Computed values

[r2SCAN] amorphous oxide with a metal composition of In:Ga:Zn = 4:1:1, Ga atom (bonded to 4 O; 3.78 Å from the defect) at interstitial H (charge -1; as H on metal; nearest metals Zn at 1.7 Å, Ga at 1.7 Å, Zn at 2.3 Å, Zn at 2.7 Å and Ga at 3.1 Å) (remark: not checked against measurements; a learned potential made the glass; usually not the lowest form at this charge; without the cell's charged background, about 0.2 eV higher per unit of positive charge; with the core hole its sign may differ): Ga 1s BE shift (initial state only) vs. mean Ga BE of the defect-free film = -0.06 eV, initial-state Ga 1s core-level binding energy shift relative to the same atom in the defect-free structure = -0.12 eV
[r2SCAN] amorphous oxide with a metal composition of In:Ga:Zn = 2:1:1, Ga atom (bonded to 4 O; 3.15 Å from the defect) at an O vacancy (charge 0; the missing O was bonded to 1 In, 1 Ga and 1 Zn; nearest metals Ga at 1.5 Å, In at 1.7 Å, Zn at 2.0 Å, Ga at 3.1 Å and Zn at 3.5 Å) (remark: not checked against measurements; a learned potential made the glass; with the core hole its sign may differ): Ga 1s BE shift (initial state only) vs. mean Ga BE of the defect-free film = 0.23 eV, initial-state Ga 1s core-level binding energy shift relative to the same atom in the defect-free structure = -0.01 eV
[r2SCAN] amorphous Ga2O3, Ga atom (bonded to 4 O; 3.76 Å from the defect) at interstitial H (charge +1; as a hydroxyl; nearest metals Ga at 2.4 Å, Ga at 2.6 Å, Ga at 2.6 Å, Ga at 3.1 Å and Ga at 3.4 Å) (remark: not checked against measurements; a learned potential made the glass; includes a lasting rearrangement of the glass; without the cell's charged background, about 0.2 eV higher per unit of positive charge; with the core hole its sign may differ): Ga 1s BE shift (initial state only) vs. mean Ga BE of the defect-free film = 0.07 eV, initial-state Ga 1s core-level binding energy shift relative to the same atom in the defect-free structure = 0.06 eV
[r2SCAN] amorphous InGaZnO₄ generated with a cooling rate of 270 K/ps, Ga atom (bonded to 4 O; to 5 O without the defect; 3.42 Å from the defect) at an O vacancy holding two H (charge +2; as one H on metal and a hydroxyl; the missing O was bonded to 1 In, 1 Ga and 2 Zn; nearest metals Ga at 1.8 Å, In at 2.1 Å, Zn at 2.4 Å, Zn at 2.5 Å and In at 3.5 Å) (remark: not checked against measurements; a learned potential made the glass; without the cell's charged background, about 0.2 eV higher per unit of positive charge; with the core hole its sign may differ): Ga 1s BE shift (initial state only) vs. mean Ga BE of the defect-free film = 0.08 eV, initial-state Ga 1s core-level binding energy shift relative to the same atom in the defect-free structure = 0.03 eV
[r2SCAN] amorphous oxide with a metal composition of In:Ga:Zn = 4:2:3, Ga atom (bonded to 4 O; to 5 O without the defect; 2.27 Å from the defect) at an O vacancy (charge +2; the missing O was bonded to 2 In and 2 Ga; nearest metals Ga at 2.3 Å, In at 2.3 Å, Ga at 2.6 Å, In at 2.6 Å and In at 3.4 Å) (remark: not checked against measurements; a learned potential made the glass; without the cell's charged background, about 0.2 eV higher per unit of positive charge; with the core hole its sign may differ): Ga 1s BE shift (initial state only) vs. mean Ga BE of the defect-free film = 0.29 eV, initial-state Ga 1s core-level binding energy shift relative to the same atom in the defect-free structure = 0.29 eV
[r2SCAN] amorphous In-Ga-Zn oxide (In:Ga:Zn = 2:1:3), Ga atom (bonded to 4 O; 3.85 Å from the defect) at an O vacancy (charge +2; the missing O was bonded to 2 In and 2 Zn; nearest metals Zn at 2.5 Å, Zn at 2.5 Å, In at 2.5 Å, In at 3.0 Å and Zn at 3.1 Å) (remark: not checked against measurements; a learned potential made the glass; without the cell's charged background, about 0.2 eV higher per unit of positive charge; with the core hole its sign may differ): Ga 1s BE shift (initial state only) vs. mean Ga BE of the defect-free film = 0.13 eV, initial-state Ga 1s core-level binding energy shift relative to the same atom in the defect-free structure = -0.02 eV
[r2SCAN] indium gallium oxide (amorphous, 1 In per 2 Ga), Ga atom (bonded to 5 O; 3.48 Å from the defect) at an O vacancy (charge +2; the missing O was bonded to 1 In and 2 Ga; nearest metals Ga at 1.7 Å, Ga at 1.9 Å, In at 2.2 Å, In at 3.2 Å and Ga at 3.5 Å) (remark: not checked against measurements; a learned potential made the glass; without the cell's charged background, about 0.2 eV higher per unit of positive charge; with the core hole its sign may differ): Ga 1s BE shift (initial state only) vs. mean Ga BE of the defect-free film = 0.08 eV, initial-state Ga 1s core-level binding energy shift relative to the same atom in the defect-free structure = -0.11 eV
[r2SCAN] gallium zinc oxide (amorphous, 1 Ga per 2 Zn), Ga atom (bonded to 4 O; to 5 O without the defect; 2.09 Å from the defect) at an O vacancy (charge +2; the missing O was bonded to 1 Ga and 3 Zn; nearest metals Ga at 2.1 Å, Zn at 2.2 Å, Zn at 2.4 Å, Zn at 3.1 Å and Zn at 3.1 Å) (remark: not checked against measurements; a learned potential made the glass; without the cell's charged background, about 0.2 eV higher per unit of positive charge; with the core hole its sign may differ): Ga 1s BE shift (initial state only) vs. mean Ga BE of the defect-free film = 0.57 eV, initial-state Ga 1s core-level binding energy shift relative to the same atom in the defect-free structure = 0.42 eV
[r2SCAN] amorphous In-Ga oxide (In:Ga = 1:5), Ga atom (bonded to 5 O; to 4 O without the defect; 2.67 Å from the defect) at an O vacancy (charge 0; the missing O was bonded to 3 Ga; nearest metals Ga at 1.4 Å, Ga at 1.5 Å, Ga at 2.3 Å, Ga at 2.7 Å and Ga at 3.4 Å) (remark: not checked against measurements; a learned potential made the glass; includes a lasting rearrangement of the glass; with the core hole its sign may differ): Ga 1s BE shift (initial state only) vs. mean Ga BE of the defect-free film = -0.15 eV, initial-state Ga 1s core-level binding energy shift relative to the same atom in the defect-free structure = 0.10 eV
[r2SCAN] amorphous oxide with a metal composition of In:Ga:Zn = 1:3:2, Ga atom (bonded to 4 O; 3.71 Å from the defect) at interstitial H (charge +1; as a hydroxyl; nearest metals Ga at 2.4 Å, Zn at 2.5 Å, Zn at 2.8 Å, Zn at 2.9 Å and Zn at 2.9 Å) (remark: not checked against measurements; a learned potential made the glass; without the cell's charged background, about 0.2 eV higher per unit of positive charge; with the core hole its sign may differ): Ga 1s BE shift (initial state only) vs. mean Ga BE of the defect-free film = 0.06 eV, initial-state Ga 1s core-level binding energy shift relative to the same atom in the defect-free structure = 0.06 eV
[r2SCAN] indium gallium oxide (amorphous, 2 In per 1 Ga), Ga atom (bonded to 4 O; 3.48 Å from the defect) at interstitial H (charge -1; as H on metal; nearest metals In at 1.8 Å, In at 2.2 Å, Ga at 2.3 Å, In at 2.6 Å and Ga at 3.5 Å) (remark: not checked against measurements; a learned potential made the glass; usually not the lowest form at this charge; without the cell's charged background, about 0.2 eV higher per unit of positive charge; with the core hole its sign may differ): Ga 1s BE shift (initial state only) vs. mean Ga BE of the defect-free film = 0.15 eV, initial-state Ga 1s core-level binding energy shift relative to the same atom in the defect-free structure = -0.13 eV
[r2SCAN] gallium zinc oxide (amorphous, 2 Ga per 1 Zn), Ga atom (bonded to 4 O; 3.58 Å from the defect) at interstitial H (charge -1; as H on metal; nearest metals Ga at 1.7 Å, Ga at 1.8 Å, Ga at 3.2 Å, Ga at 3.3 Å and Ga at 3.6 Å) (remark: not checked against measurements; a learned potential made the glass; usually not the lowest form at this charge; includes a lasting rearrangement of the glass; without the cell's charged background, about 0.2 eV higher per unit of positive charge; with the core hole its sign may differ): Ga 1s BE shift (initial state only) vs. mean Ga BE of the defect-free film = 0.09 eV, initial-state Ga 1s core-level binding energy shift relative to the same atom in the defect-free structure = 0.05 eV
[r2SCAN] gallium zinc oxide (amorphous, 1 Ga per 1 Zn), Ga atom (bonded to 4 O; 3.96 Å from the defect) at interstitial H (charge +1; as a hydroxyl; nearest metals Ga at 2.4 Å, Ga at 2.4 Å, Ga at 2.9 Å, Ga at 3.1 Å and Ga at 3.7 Å) (remark: not checked against measurements; a learned potential made the glass; without the cell's charged background, about 0.2 eV higher per unit of positive charge; with the core hole its sign may differ): Ga 1s BE shift (initial state only) vs. mean Ga BE of the defect-free film = 0.06 eV, initial-state Ga 1s core-level binding energy shift relative to the same atom in the defect-free structure = -0.03 eV
[r2SCAN] amorphous oxide with a metal composition of In:Ga:Zn = 1:2:1, Ga atom (bonded to 5 O; 2.75 Å from the defect) at an O vacancy (charge +2; the missing O was bonded to 1 Ga and 3 Zn; nearest metals Zn at 2.2 Å, Zn at 2.4 Å, Ga at 2.7 Å, Zn at 2.9 Å and In at 3.5 Å) (remark: not checked against measurements; a learned potential made the glass; without the cell's charged background, about 0.2 eV higher per unit of positive charge; with the core hole its sign may differ): Ga 1s BE shift (initial state only) vs. mean Ga BE of the defect-free film = -0.45 eV, initial-state Ga 1s core-level binding energy shift relative to the same atom in the defect-free structure = 0.12 eV
[r2SCAN] indium gallium oxide (amorphous, 1 In per 1 Ga), Ga atom (bonded to 4 O; to 5 O without the defect; 2.16 Å from the defect) at an O vacancy holding two H (charge +2; as one H on metal and a hydroxyl; the missing O was bonded to 1 In and 2 Ga; nearest metals In at 2.0 Å, Ga at 2.2 Å, Ga at 2.2 Å, Ga at 3.2 Å and In at 3.3 Å) (remark: not checked against measurements; a learned potential made the glass; the structure isn't a minimum in HSE06; without the cell's charged background, about 0.2 eV higher per unit of positive charge; with the core hole its sign may differ): Ga 1s BE shift (initial state only) vs. mean Ga BE of the defect-free film = 0.53 eV, initial-state Ga 1s core-level binding energy shift relative to the same atom in the defect-free structure = 0.22 eV
[r2SCAN] amorphous oxide with a metal composition of In:Ga:Zn = 1:1:4, Ga atom (bonded to 4 O; 3.32 Å from the defect) at interstitial H (charge -1; as H on metal; nearest metals Zn at 1.6 Å, Zn at 1.9 Å, Zn at 2.6 Å, Zn at 2.8 Å and Zn at 2.9 Å) (remark: not checked against measurements; a learned potential made the glass; usually not the lowest form at this charge; includes a lasting rearrangement of the glass; without the cell's charged background, about 0.2 eV higher per unit of positive charge; with the core hole its sign may differ): Ga 1s BE shift (initial state only) vs. mean Ga BE of the defect-free film = -0.41 eV, initial-state Ga 1s core-level binding energy shift relative to the same atom in the defect-free structure = -0.09 eV
[r2SCAN] gallium zinc oxide (amorphous, 5 Ga per 1 Zn), Ga atom (bonded to 5 O; 3.58 Å from the defect) at an O vacancy holding one H (charge -1; as H on metal; the missing O was bonded to 3 Ga; nearest metals Ga at 1.6 Å, Ga at 1.8 Å, Ga at 2.1 Å, Ga at 3.4 Å and Ga at 3.4 Å) (remark: not checked against measurements; a learned potential made the glass; metals trap two of the electrons, and in HSE06 such forms are almost never as stable as charge +1; without the cell's charged background, about 0.2 eV higher per unit of positive charge; with the core hole its sign may differ): Ga 1s BE shift (initial state only) vs. mean Ga BE of the defect-free film = -0.25 eV, initial-state Ga 1s core-level binding energy shift relative to the same atom in the defect-free structure = 0.00 eV
[r2SCAN] amorphous In-Ga-Zn oxide (In:Ga:Zn = 2:1:2), Ga atom (bonded to 4 O; to 5 O without the defect; 1.76 Å from the defect) at an O vacancy (charge 0; the missing O was bonded to 1 In, 1 Ga and 2 Zn; nearest metals Zn at 1.6 Å, Ga at 1.8 Å, Zn at 1.8 Å, In at 2.9 Å and Zn at 3.4 Å) (remark: not checked against measurements; a learned potential made the glass; with the core hole its sign may differ): Ga 1s BE shift (initial state only) vs. mean Ga BE of the defect-free film = 0.03 eV, initial-state Ga 1s core-level binding energy shift relative to the same atom in the defect-free structure = 0.28 eV
[r2SCAN] amorphous In-Ga-Zn oxide (In:Ga:Zn = 10:1:1), Ga atom (bonded to 4 O; 2.74 Å from the defect) at interstitial H (charge +1; as a hydroxyl; nearest metals In at 2.5 Å, In at 2.7 Å, Ga at 2.7 Å, In at 2.8 Å and In at 2.9 Å) (remark: not checked against measurements; a learned potential made the glass; includes a lasting rearrangement of the glass; without the cell's charged background, about 0.2 eV higher per unit of positive charge; with the core hole its sign may differ): Ga 1s BE shift (initial state only) vs. mean Ga BE of the defect-free film = -0.05 eV, initial-state Ga 1s core-level binding energy shift relative to the same atom in the defect-free structure = 0.12 eV
[r2SCAN] amorphous oxide with a metal composition of In:Ga:Zn = 2:2:1, Ga atom (bonded to 4 O; 3.39 Å from the defect) at interstitial H (charge -1; as H on metal; nearest metals In at 1.7 Å, In at 3.1 Å, In at 3.2 Å, Ga at 3.4 Å and Ga at 3.5 Å) (remark: not checked against measurements; a learned potential made the glass; usually not the lowest form at this charge; includes a lasting rearrangement of the glass; without the cell's charged background, about 0.2 eV higher per unit of positive charge; with the core hole its sign may differ): Ga 1s BE shift (initial state only) vs. mean Ga BE of the defect-free film = 0.52 eV, initial-state Ga 1s core-level binding energy shift relative to the same atom in the defect-free structure = 0.21 eV
[r2SCAN] amorphous In-Ga-Zn oxide (In:Ga:Zn = 1:3:6), Ga atom (bonded to 4 O; 3.29 Å from the defect) at an O vacancy (charge +2; the missing O was bonded to 1 In and 2 Zn; nearest metals In at 2.1 Å, Zn at 2.3 Å, Zn at 3.0 Å, Ga at 3.3 Å and Zn at 3.4 Å) (remark: not checked against measurements; a learned potential made the glass; without the cell's charged background, about 0.2 eV higher per unit of positive charge; with the core hole its sign may differ): Ga 1s BE shift (initial state only) vs. mean Ga BE of the defect-free film = 0.51 eV, initial-state Ga 1s core-level binding energy shift relative to the same atom in the defect-free structure = 0.17 eV
[r2SCAN] indium gallium oxide (amorphous, 3 In per 1 Ga), Ga atom (with a share of the trapped electrons; neighbours O at 1.85, 1.93 and 1.94 Å; nearest metal In at 2.71 Å; 1.51 Å from the defect) at an O vacancy (charge 0; the missing O was bonded to 1 In and 2 Ga; nearest metals Ga at 1.5 Å, In at 1.9 Å, Ga at 2.4 Å, Ga at 2.7 Å and Ga at 3.5 Å) (remark: not checked against measurements; a learned potential made the glass; with the core hole its sign may differ): Ga 1s BE shift (initial state only) vs. mean Ga BE of the defect-free film = -0.04 eV, initial-state Ga 1s core-level binding energy shift relative to the same atom in the defect-free structure = 0.33 eV